According to DD-r2SCAN, Ga replacing Hf next to a vacancy on the O sublattice in HZO (HfZrO₄) (space group #7) (on the O site with 2 Hf + 1 Zr neighbours at a mean 2.11 Å, net spin 1 μB at charge +2 and 0 μB at charge +1) (remark: such values missed their lab check) has an effective mode energy in charge state +2, one-dimensional +2/+1 configuration coordinate of 28 meV, a relaxation energy in charge state +1, from the equilibrium geometry of charge state +2 of 1.49 eV, a HR factor, q = +1, starting at the q = +2 geometry of 42, an effective mode energy in charge state +1, one-dimensional +2/+1 configuration coordinate of 31 meV and an emission linewidth at 0 K for electron capture by the +2 charge state of 0.56 eV.

At the r2SCAN molecular dynamics level, the recoil ejection of ZnF from the surface of fluorinated wurtzite ZnO(0001), with 5.6 bridging F per nm² (kick along the outward normal to the group ZnF as a whole with ligands that it shared with its neighbours, which has 3 Zn-O, 1 Zn-F and 2 F-Zn bonds to the surface and whose Zn lies 1.10 Å below the highest atom, 1.08 nm² cell at 0 K, one trajectory after a recoil of 6.233 eV, the departing fragment being the kicked atoms with any ligands that hung on them, less any that have broken away) (remark: may be off, as the trajectory didn't conserve energy well) shows a kinetic energy associated with the fragment's normal velocity at 14.95 fs of 5.18 eV, a kinetic energy associated with the fragment's normal velocity at 31.02 fs of 3.43 eV, a kinetic energy associated with the fragment's normal velocity at 51.93 fs of 2.02 eV, a kinetic energy associated with the fragment's normal velocity at 75.93 fs of 1.18 eV, a kinetic energy associated with the fragment's normal velocity at 111.93 fs of 0.72 eV and a kinetic energy associated with the fragment's normal velocity at 150.93 fs of 0.47 eV.

According to rev-vdW-DF2, the elementary step Al(CH₃)₂Cl* → Al(CH₃)Cl* + CH₃* on Al₃Sc(111) (Al/Sc termination) precovered with 2.5 acetylacetonate per nm² (2.03 nm² cell, acac: acetylacetonate) (remark: this method missed its lab check on clean surfaces' barriers; the barrier may be too high, as the path starts above the reactants' lowest state) has a reaction barrier measured from the adsorbed reactant of 1.15 eV and an ETS relative to the gas-phase reactant of -0.18 eV.

According to HSE06 hybrid DFT, N on O's site next to Nb on Zr's site in monoclinic ZrO2 (space group P21/c) (in its lowest form at each charge) (remark: the supercell may bias an open shell's anisotropy; not checked against measurements) has a gradient of formation energy against tensile biaxial strain, (001) plane, charge -1, p-type limit (EF at VBM) of -21 meV/% and a formation energy change per unit tensile strain under [100] uniaxial stress, q = -1, EF at the valence band maximum of -29 meV/%.

At the PBE0-D3(BJ)/SMD//B3LYP-D4 level, the breaking of the silicon–germanium bond of SiH(OH)₂-GeH₃, a cluster mimicking SiGe, by the F⁻ anion with the NH₄⁺ cation in water (3 further explicit waters, etchant at 1 mol/L, its parts already together, associative path) (remark: this method missed its lab check) shows a Gibbs free energy of the reactant complex relative to the separated reactants at 25 °C of 3.8 kJ mol⁻¹, a G(TS1) − G(separated reactants) for Si–F formation at 25 °C of 34.9 kJ mol⁻¹, a free energy of intermediate 1 (adduct) at 25 °C with respect to the separated reactants of 28.6 kJ mol⁻¹, a relative free energy of TS2 at 25 °C (Si-Ge cleavage, separated reactants taken as zero) of 35.1 kJ mol⁻¹, a Gibbs free energy of the second intermediate (bond cleaved, new group on the central atom) relative to the separated reactants at 25 °C of 9.6 kJ mol⁻¹ and a relative Gibbs energy of the third transition state (hydrogen transfer, 25 °C, separated reactants = 0) of 14.9 kJ mol⁻¹.

According to r2SCAN ΔSCF on HSE06 geometries, an Al atom (bonded to 3 O at 1.70 to 1.78 Å and 1 F at 1.76 Å; bonded to the added F; 2.0 Å into the amorphous Al2O3 from the interface) at an O vacancy with added H and F (charge +2; 0.1 Å into the amorphous Al2O3 from the interface) in a stack of non-crystalline Al₂O₃ layer over a non-crystalline InGaZnO₄ underlayer (remark: atoms' shifts narrowly missed their lab check; one small model of the interface; includes a wider rearrangement of the stack; the frozen core made Al's shifts 12% off in test molecules) has an Al 2p core-level shift relative to the same atom in the defect-free structure of 0.80 eV.

At the r2SCAN+rVV10 level, Y-P co-doped m-Hf₀.₅Zr₀.₅O₂ (P21/c), 6.25 cat% Y and 6.25 cat% P (stress-free, one quasi-random Hf14Zr14Y2P2O64 cell) shows a monoclinic β angle of 99.9 deg and a volume per cation site of 35.29 Å^3.

According to BEEF-vdW on rev-vdW-DF2 geometries, an ordered monolayer of the thiol C11H22S (R-SH → RS* + ½ H2, R = undec-10-enyl) on bare Co(0001) (5.44 molecules per nm², 2 per cell) (remark: not checked against measurements) has a grafting energy per molecule from the vapour onto the ungrafted surface (favourable when negative) of -1.87 eV and a bare-surface work function Φ0 of 5.14 eV.

According to LAK on r2SCAN geometries, In-site-doped In₂O₃ (Ia-3) with [P]/([P] + [In]) = 3.12% (9.5×10²⁰ cm⁻³) (periodic array of neutral dopants, site beside 6 O, at the undoped r2SCAN lattice, site symmetry 2, no spin-orbit coupling) (remark: not checked against measurements) has a free-electron density normalized to the dopant density (n/N_dop) of 2.

At the PBEsol on HSE06 geometries level, Co replacing B in zinc-blende boron nitride (charge 0, spin 1, about Cs symmetry) shows a sum of B atomic spin populations of 0.11 electrons, a sum of Co atomic spin populations of 1.36 electrons and a sum of N atomic spin populations of 0.53 electrons.

According to PBE0-D3(BJ)/SMD//B3LYP-D4, the aqueous SiF₃-OSiH₃ + OH⁻ reaction (Si–O cleavage, SiO₂ cluster model) (no further explicit waters, etchant at 1 mol/L, associative path) (remark: this method missed its lab check; with so few waters the separated reactants lie too high, so the etchant seems too reactive) has a Gibbs free energy of the reactant complex relative to the separated reactants at 25 °C of 16.9 kJ mol⁻¹, a G(adduct intermediate) − G(separated reactants) at 25 °C of -131.8 kJ mol⁻¹, a free-energy change from the separated reactants to the second transition state (Si–O bond scission accompanied by hydrogen transfer) at 25 °C of -44.2 kJ mol⁻¹ and a G_rel of the product complex (25 °C, reference: infinitely separated reactants) of -95.4 kJ mol⁻¹.

According to rev-vdW-DF2, H₂* dissociation to 2 H* on NH/Rh(111) at a coverage of 7.9 NH/nm² (1.01 nm² cell) (remark: not checked against measurements) has a ΔE of reaction with adsorbates at infinite separation of -0.04 eV.

At the r2SCAN meta-GGA level, an O atom (bonded to 2 Ga and 1 Zn; 2.88 Å from the defect) at an O vacancy (charge 0; the missing O was bonded to 2 Ga and 1 Zn; nearest metals Ga at 1.5 Å, Ga at 1.6 Å, Zn at 1.6 Å, Zn at 3.7 Å and Ga at 3.8 Å) in gallium zinc oxide (amorphous, 2 Ga per 1 Zn) (remark: such values missed their lab check; a learned potential made the glass) shows a ¹⁷O NMR quadrupolar coupling parameter C_Q of 6.06 MHz and an electric-field-gradient (EFG) asymmetry η of 0.58.

At the r2SCAN meta-GGA level, substitutional Fe on the Ga site at a pure-edge threading dislocation (b = a) in gallium nitride (GaN) (space group #186) (Burgers vector 1/3⟨11-20⟩, line along [0001], glide plane (1-100), core structure: 8 ring, one defect per 10.4 Å of line) (remark: this method missed its lab check in Si) shows a binding energy to the dislocation in charge state 0 (positive = attractive) of 0.54 eV and a binding energy to the dislocation in charge state +1 (positive = attractive) of 1.41 eV.

At the LDA on r2SCAN+rVV10 geometries level, a shorted capacitor of polar (Pca21) Hf0.5Zr0.5O2 (001) between O-ended IrO2(100) electrodes (8 cation planes thick, ordered alloy, rutile IrO2 strained to fit the film, abrupt single-domain model, polarization counted from cubic fluorite, with 1 O removed for each outermost cation at its top interface, polarized away from the top interface) (remark: not checked against measurements; an electrode reconstructed; the reference film became distorted at an interface) shows a Φn(top interface) − Φn(stoichiometric top interface) of -1.07 eV.

At the r2SCAN molecular dynamics level, the recoil ejection of HF from the surface of α-cristobalite SiO₂(101) with 4.9 F per nm², further modified by adding HF (4.9 per nm²) (kick along the outward normal to the group HF as a whole, which has no covalent bonds to the surface and whose F lies 1.21 Å below the highest atom, 1.63 nm² cell at 0 K, one trajectory after a recoil of 1.106 eV) (remark: may be off, as the trajectory didn't conserve energy well) shows a backward pull on the HF unit 154.3 fs into the trajectory of 0.07 eV/Å.

At the r2SCAN+rVV10 level, the etch step *AlF + HF(g) → *AlF-F + H (on 1 N) (HF splitting its H-F bond) on AlN(0001), with three F for every four top Al atoms (at a site with one Al that starts bonded to F at 1.67, N at 1.91, N at 1.93 and N at 1.93 Å, 1.00 nm² cell) (remark: not checked against measurements; the polar slab has an unscreened field) shows an E_ads = E(surface + reactant) − E(surface) − E(reactant) of -1.56 eV and an E(product) − E(separated reactants) of -1.14 eV.

At the r2SCAN+rVV10 level, dicobalt hexacarbonyl tert-butylacetylene adsorbed on Si(111), with one Cl on each top Si atom (coverage 0.87 per nm², intact) shows a closest nonbonded contact between adsorbate H and surface Cl of 2.70 Å and a largest adsorption-induced change in Co-Co bond length of 0.010 Å.

According to HSE06 on r2SCAN geometries, In_Cd-doped wurtzite CdS (P63mc, 6.25% of Cd sites, 1.2×10²¹ cm⁻³) (periodic array of neutral dopants, at the undoped r2SCAN+rVV10 lattice, no spin-orbit coupling) (remark: not checked against measurements; the mass is rough, as the band is strongly mixed) has a band velocity at the Fermi surface normalized to the undoped band's (corrected for the dopant array's band folding) of 0.98.

At the HSE06 on r2SCAN geometries level, a Zn atom (bonded to 4 O; 3.39 Å from the defect) at an O vacancy holding one H (charge -1; as H on metal; the missing O was bonded to 1 In and 2 Ga; nearest metals In at 1.8 Å, Ga at 1.8 Å, Ga at 2.4 Å, Zn at 2.8 Å and In at 2.9 Å) in non-crystalline In–Ga–Zn oxide with [In]:[Ga]:[Zn] = 2:3:1 (remark: such values missed their lab check; a learned potential made the glass; metals trap two of the electrons, and in HSE06 such forms are almost never as stable as charge +1; the sign means little, as η is near 1) shows an electric quadrupole interaction constant C_Q(⁶⁷Zn) of -19.1 MHz.

At the rev-vdW-DF2 level, Al(N(CH₃)₂)2Cl(ad) → Al(N(CH₃)₂)Cl(ad) + N(CH₃)₂(ad) on RuAl(110) (Al/Ru-terminated) shows an Al-N separation at the saddle point for the dissociating bond of 2.46 Å, a TS imaginary mode frequency with a frozen slab (absolute value) of 102 cm-1, a Q_ads^TS (Bader, net) of -0.04 e and a zero-point energy correction to the forward activation energy of -0.05 eV.

According to r2SCAN meta-GGA, an O atom (bonded to 3 Ga at 1.81 to 1.89 Å) in indium gallium oxide (amorphous, 1 In per 5 Ga) (defect-free, quenched sample 8) (remark: such values missed their lab check; a learned potential made the glass) has a ¹⁷O NMR quadrupolar coupling parameter C_Q of 4.86 MHz and an electric-field-gradient (EFG) asymmetry η of 0.52.

At the r2SCAN+rVV10 level, the ligand transfer F* + Al(CH3)3 → CH3* + AlF(CH3)2, which hands CH3 to a top Hf atom (originally bonded to 6 F; already with 1 CH3 in place of as many F) on HfF₄ surface with (100) orientation (1.52 nm² cell) (remark: the saddle may be that of another motion) shows an atomic charge of the reacting F atom at the transition state from Bader analysis of -0.85 e, an atomic charge of the reacting Al atom at the transition state from Bader analysis of 2.38 e and an atomic charge of the reacting C atom at the transition state from Bader analysis of -0.46 e.

According to harmonic transition-state theory on rev-vdW-DF2, the reaction NiCp(NO)* → Ni(cyclo[CCHCHCHCH])(NO)* + H* on Si-terminated NiSi2(111) precovered with 7.8 Cl per nm² (1.15 nm² cell) (remark: this method missed its lab check on clean surfaces' barriers; the surface itself rearranges; the layer rearranges into a higher form than its reference, and a lower one may exist; any barrier to entering the layer is left out; may be too fast, as any rise to the separated fragments isn't counted) has a log10 of the reactive uptake coefficient at 300 °C, excluding site blocking by the layer of -20.4.

At the harmonic transition-state theory on r2SCAN+rVV10//rev-vdW-DF2 level, the bond-breaking step that turns adsorbed Hf(NH₃)I₂ into adsorbed Hf(NH₃)I plus iodine adatom on Hf/N-terminated HfN(100) (remark: the same calculation in rev-vdW-DF2 missed its lab check on barriers) shows a decadic logarithm of the forward rate coefficient in s⁻¹ at 200 °C of 8.7, a decadic logarithm of the forward rate coefficient in s⁻¹ at 300 °C of 9.4 and a decadic logarithm of the forward rate coefficient in s⁻¹ at 400 °C of 10.0.

At the r2SCAN ΔSCF level, P replacing S in zinc-blende ZnS (charge +3, atom: S with 1 P at 2.17 Å and 3 Zn at 2.31 to 2.53 Å, 2.2 Å from the defect) (remark: such values missed their lab check, which had only other elements) shows a S 2p core-electron binding energy shift (ΔCEBE) relative to the pristine lattice of 2.07 eV, an initial-state component of the sulfur 2p XPS chemical shift, referenced to the defect-free host of 2.22 eV and a ΔEB(S 2p) due to final-state effects (vs. the pristine host) of -0.15 eV.

At the r2SCAN with a full core hole level, an O atom (neighbours Zn at 2.03 Å (which has 5 O), In at 2.20 Å (5 O), In at 2.23 Å (5 O), In at 2.32 Å (6 O)) in indium zinc oxide (amorphous, 5 In per 1 Zn) (defect-free, quenched sample 4, 1 eV broadening, energy scale calibrated to ZnO's measured peak) (remark: such values missed their lab check; a learned potential made the glass) shows a rising-edge energy at 0.25 Mb in the O K-edge absorption spectrum of 531.08 eV, an O K-edge XAS centroid (528–548 eV) of 538.04 eV, an O K-edge XAS peak position (1st of 4 peaks) of 532.8 eV, an energy of the 2nd of 4 peaks in the O K-edge XANES of 535.9 eV, an energy of the 3rd of 4 absorption maxima at the oxygen K edge of 538.6 eV and an energy of the 4th of 4 peaks in the oxygen K-edge X-ray absorption spectrum of 542.5 eV.

At the binary-encounter-Bethe (BEB) theory on Hartree-Fock orbitals with an ωB97M-V threshold level, gaseous BO(OH) (name: hydroxooxoboron) (remark: this method missed its lab check) shows a peak total electron-impact ionisation cross-section of 4.47 Å².

According to r2SCAN meta-GGA, a Zn atom (bonded to 4 O; 2.79 Å from the defect) at an O vacancy (charge +2; the missing O was bonded to 4 Zn; nearest metals Zn at 1.5 Å, Zn at 1.9 Å, Zn at 2.8 Å, Zn at 2.9 Å and Zn at 3.0 Å) in indium zinc oxide (amorphous, 1 In per 3 Zn) (remark: such values missed their lab check; a learned potential made the glass; includes a lasting rearrangement of the glass) has an electric quadrupole interaction constant C_Q(⁶⁷Zn) of 25.3 MHz and an electric-field-gradient (EFG) asymmetry η of 0.46.

At the r2SCAN on r2SCAN+rVV10 geometries level, an F atom (bonded to 3 Ta of the surface) of reacted HF (split into F (on Ta) and H (on Ta)) on bare Ta(110) (coverage 0.81 per nm²) (remark: other products may be lower) shows a Bader effective charge of fluorine in the ground state of -0.79 e, a q_Bader(F) with the core hole (hole charge included) of -0.10 e and a screening electrons gained by the adsorbate with the core hole (Bader count, which overstates charge transfer) of 0.31.

At the PW6B95-D3(BJ)//ωB97X-D3(BJ) level, the gas-phase oxidative addition MoCp2 + GeH4 → MoH(GeH3)Cp2 (remark: the same calculation in ωB97M-V missed its lab check on transition metals' reaction enthalpies) shows an enthalpy change from reactants to products at 298 K of -153.4 kJ mol⁻¹.

At the rev-vdW-DF2//r2SCAN+rVV10 level, SiH2(NEt2)2 adsorbed on bare rutile SnO2(110) (coverage 0.58 per nm², intact) (remark: not checked against measurements; depends on the slab's thickness; at best metastable, as a reacted form is lower in r2SCAN+rVV10) shows an adsorption energy E_ads (negative = exothermic) of -1.64 eV.